First-principles data

Within DD-PBE0 on HSE06 geometries, a vacancy of B next to interstitial H in h-BN (P63/mmc) (at the measured lattice, charge 0, spin 1, about C2v symmetry) is found to have a total boron spin population of 0.04 electrons, a total hydrogen spin population of 0.09 electrons and a total nitrogen spin population of 1.87 electrons.